an adatom of P on free-standing monolayer h-BN / r2SCAN+rVV10 + spin-orbit coupling (remark: the conduction band edge is a weakly bound state; such values missed their lab check) / (+1/0) CTL below the CBM 4.90 eV / (0/−1) CTL below the CBM 1.69 eV
amorphous In-Ga-Zn-O (In:Ga:Zn = 3:1:2), Zn atom (bonded to 4 O; 3.18 Å from the defect) at interstitial H (charge -1; as H on metal; nearest metals Ga at 1.6 Å, In at 2.2 Å, Zn at 3.2 Å, Zn at 3.3 Å and Zn at 3.3 Å) / r2SCAN meta-GGA (remark: not checked against measurements; a learned potential made the glass; usually not the lowest form at this charge; without the cell's charged background, about 0.2 eV higher per unit of positive charge; with the core hole its sign may differ) / initial-state contribution to the Zn 1s binding energy shift from the average over Zn atoms in the defect-free film -0.07 eV / change in the atom's initial-state Zn 1s binding energy on introducing the defect 0.04 eV
free-standing Hf0.5Zr0.5O2 slab (parent phase: tetragonal P42/nmc, orientation: (110), cation layers: 6), indexing basis (a, b, c) = (3.6, 3.6, 5.2) Å, interleaved Hf and Zr planes, ε_∥ = -1.5% (biaxial), both faces bare / HSE06 on r2SCAN+rVV10 geometries (remark: not checked against measurements) / relative energy of the identically strained bulk counterpart (unstrained monoclinic P21/c bulk taken as zero) 145.6 meV per cation
monoclinic B4C [Cm, No. 8], interstitial Ta atom / r2SCAN with HSE06 band edges (remark: a lower state may be missing; a further charge may be stable) / highest thermodynamically stable charge state 3 e / lowest value of q among the stable charge states -3 e
gas-phase reaction Ru(CO)4(N2) → Ru(CO)3(N2) + CO / PBE0-D3(BJ) (remark: this method missed its lab check) / BDE_298 122.4 kJ mol⁻¹ / ΔrS(298 K, 1 bar) 161 J/(mol K)
α-quartz SiO2 [P3221], F on O's site next to a vacancy of Si, charge 0, C1 symmetry, local vibrational mode: the 2nd highest of 2, mainly a stretch of Si-F, in a phonon gap / r2SCAN meta-GGA (remark: its lab check passed, but had no case like this) / Δω_harm (²⁸Si→³⁰Si, one Si at 1.57 Å from defect F) -13.5 cm-1
InGaZnO4 (amorphous), O atom (bonded to 2 In and 1 Zn at 1.97 to 2.10 Å), quenched structure 6, no defects / HSE06 on r2SCAN geometries (remark: such values missed their lab check; a learned potential made the glass) / ¹⁷O NMR quadrupolar coupling parameter C_Q 4.15 MHz
gaseous In(MeCp), name: (methylcyclopentadienyl)indium / ωB97X-D3(BJ) / shortest center-to-ligand In-C distance 2.581 Å / maximum centre-to-ligand In–C distance 2.596 Å